We ran PET-OMat-S (machine-learned potential) on the (112̄0) face of K₄HgP₂ [R3̄m] (11.2 Å thin film) and found that its E_surf is 0.25 J m-2.
We ran DFT (PBEsol) on InAlNSb [P3m1] and found that its C33 is 139.9 GPa, its C44 is 20.07 GPa, its Poisson's ratio from the Hill-averaged bulk and shear moduli is 0.354, its longitudinal sound velocity vl (polycrystalline) is 4.322 km/s, its S-wave velocity of the polycrystalline material is 2.052 km/s and its Debye temperature from elastic constants is 246.2 K.
When neutral antisite indium on the arsenic sublattice (site 2 of 2) in In₄AlP₃As₂ [Cm] (30-atom supercell) is calculated with DFT (PBEsol) (remark: doubtful: the moment doesn't fit the electron count, so bands are partly filled on this k-mesh), the net spin magnetization integrated over the cell is 0.667 μB and the largest single-site spin moment (m_max) is 0.057 μB.
We ran r2SCAN meta-GGA on the (112̄0) face of CuPt-ordered Ga₂AsSb [R3m] (4.2 Å thin film) and found that its ionization potential is 5.22 eV.
When the (101̄0) face of InBi [P6₃/mmc] (14.4 Å thin film) is calculated with PBE+D3(BJ), the calculated band gap is 0.00 eV.
We ran PET-MAD-S 1.6 (machine-learned potential) on the (112̄0) face of HfTiC₂ [R3̄m] (7.8 Å thin film) and found that its E_surf is 3.91 J m-2.
When HfW₂ZrSi₄ [Pm] is calculated with DFT-LDA (remark: doubtful: it includes the strain energy of another functional's geometry), the ΔHf is -0.44 eV/atom.
When neutral antisite silicon on the tin sublattice in SnSi₅C₆ [P3m1] (48-atom supercell) is calculated with r2SCAN+D3(BJ), the calculated largest gap near EF is 1.536 eV and the calculated E_gap (HOMO-LUMO) is 1.536 eV.
We ran DFT (PBE) on the (110) face of MgCdO₂ [P4/mmm] (6.9 Å thin film) and found that its mean distance to the closest neighbouring atom is 2.187 Å, its z_max − z_min of the slab's atomic positions is 4.784 Å and its minimum interatomic distance is 2.083 Å.
We ran revPBE on TaIn [Pm3̄m] and found that its DOS within ~0.4 eV of EF is 1.011 states/eV per atom.
When the (010) face of NiCuAl₂ [Cm] (4.4 Å thin film) is calculated with BLYP, the work function φ is 3.79 eV.
When substitutional antimony on the germanium site in FeSi-type RhGe (1/16 substitution) is calculated with r2SCAN meta-GGA, the DOS within ~0.4 eV of EF is 0.257 states/eV per atom.
When a neutral sulfur monovacancy in LiYS₂ [R3̄m] (28-atom host supercell, chemical potentials taken from the elemental phases) is calculated with DFT (PBEsol), the E_f is 4.59 eV.
When the (110) face of β-cristobalite SiO₂ [I4̄2d] (10.6 Å thin film) is calculated with PBE0@PBE, the ionization potential is 9.90 eV. When SiO2 (amorphous) is measured, the ionisation energy is 9.4 eV.
When the (111) face of cubic Ag₂O [Pn3̄m] (8.1 Å thin film) is calculated with HSE06 hybrid DFT, the calculated band gap is 1.53 eV. When bulk Ag2O (Pn-3m) is measured, the band gap is 1.2 eV (300 K).
We ran r2SCAN meta-GGA on the (100) face of Ni₂Cu₅ [C2/m] (8.2 Å thin film) and found that its E_surf is 2.00 J m-2.
When neutral antisite aluminum on the gallium sublattice in InGaAl₂O₆ [R3] (40-atom supercell) is calculated with DFT (PBEsol), the average outward displacement of the defect's nearest neighbors is -0.055 Å and the largest host-atom relaxation distance is 0.066 Å.
When substitutional vanadium on the silicon site (site 2 of 2) in TiSiC₂ [P3m1] (+2% biaxial strain in the (0001) plane (indexed on the ordered cell), 12.5% V doping) is calculated with DFT (PBEsol), the lattice parameter a is 3.242 Å, the unit-cell parameter c is 10.37 Å, the mean distance between the dopant and its 4 nearest neighbours is 1.963 Å and the ΔV_atom/V_atom is -0.611 %.
When a neutral gallium monovacancy in GaScN₂ [P4̄m2] (32-atom supercell) is calculated with HSEsol, the calculated largest gap near EF is 1.595 eV, the calculated E_gap (HOMO-LUMO) is 0.826 eV, the net spin magnetization integrated over the cell is 3 μB and the largest single-site spin moment (m_max) is 0.489 μB.
We ran DFT (PBE) on the (112̄0) face of In₃As₂Sb [P3m1] (6.6 Å thin film) (remark: doubtful: it includes the strain energy of another functional's geometry) and found that its E_surf is 0.44 J m-2.
When LaY₂LuO₆ [P3m1] is calculated with r2SCAN0, the calculated largest gap near EF is 6.610 eV and the calculated E_gap (HOMO-LUMO) is 6.610 eV.
When neutral antisite selenium on the sulfur sublattice (next to 2 Hf and 1 Sn) in a sheet of Hf₃SnSe₂S₆ (36-atom supercell) is calculated with r2SCAN meta-GGA, the thickness between the outermost atoms is 3.284 Å, the average outward displacement of the defect's nearest neighbors is 0.014 Å and the largest host-atom relaxation distance is 0.094 Å.
We ran DFT (PBE) on Ta₄NbVC₂N₄ [P3m1] (remark: doubtful: the cell and its end members may not have kept one structure) and found that its formation energy referenced to the P3m1 phases of Ta₂NbCN₂ and Ta₂VCN₂ is 3.875 meV per atom.
When the (100) face of TiNiSi₂ [Pmn2₁] (7.6 Å thin film) is calculated with revPBE, the work function φ is 4.20 eV.